Computed values

monoclinic KLiSi2O5 [P21] by HSE06 -> calculated band-gap energy 6.5 eV
rhombohedral La6UO12 [R-3] by HSE06 -> calculated band-gap energy 4.0 eV
KBa2IO6 [Fm-3m] by HSE06 -> calculated band-gap energy 5.0 eV
monoclinic As4S5 [P21/m] by HSE06 -> calculated band-gap energy 2.5 eV
orthorhombic TiNbB2 [Amm2] by r²SCAN -> calculated band-gap energy 0.0 eV
cubic Ba3LaH8 [Pm-3m] by PBE0 -> calculated band-gap energy 0.0 eV
IrSbSe4 [Pnma] by HSE06 -> calculated band-gap energy 0.6 eV
orthorhombic NaPt3O6 [Cmmm] by HSE06 -> calculated band-gap energy 0.0 eV
orthorhombic BaPdIn3 [Cmcm] by r²SCAN -> calculated band-gap energy 0.0 eV
monoclinic TiV3O9 [C2/m] by r2SCAN+U -> calculated band-gap energy 0.6 eV
orthorhombic SbClOF8 [Pna21] by HSE06 -> calculated band-gap energy 6.0 eV
monoclinic ordered CdSiSb1.5P0.5 [C2] by HSE06 -> calculated band-gap energy 1.1 eV
tetragonal BaCrS2 [P4/nmm] by r²SCAN -> calculated band-gap energy 0.0 eV
tetragonal LiIn2AsS2 [I-4m2] by HSE06 -> calculated band-gap energy 1.6 eV
RbSrI3 [Cmcm] by HSE06 -> calculated band-gap energy 4.8 eV
cubic CaCu3Ni4O12 [Im-3] by r²SCAN -> calculated band-gap energy 0.0 eV
tetragonal FeS [P4/nmm], non-spin-polarized by r2SCAN+rVV10 -> calculated band-gap energy 0.0 eV; vs lab value: FeS (P-62c): band gap = 0.1 eV (p-type)
tetragonal AgCu2PSe4 [I-42m] by DD-r2SCANH with spin-orbit coupling -> calculated band-gap energy 1.0 eV
monoclinic Cu(IO3)2 [P21/m] by r2SCAN+U+rVV10 -> calculated band-gap energy 2.1 eV
cubic Rb2KAsBr6 [Fm-3m] by HSE06 -> calculated band-gap energy 3.7 eV
orthorhombic LaAsTe3 [Pna21] by HSE06 -> calculated band-gap energy 1.2 eV
cubic Cs2PtH6 [Fm-3m] by HSE06 -> calculated band-gap energy 4.9 eV
YCoGa [Pnma], no spin by r²SCAN -> calculated band-gap energy 0.0 eV
monoclinic Sr2MgTeO6 [C2/m] by r2SCAN+rVV10 -> calculated band-gap energy 3.6 eV